Simulation summary

LC-ωPBE gives monoclinic AgInGeTe$_{2}$S$_{2}$ (C2) a theoretical band gap of 5.92 eV.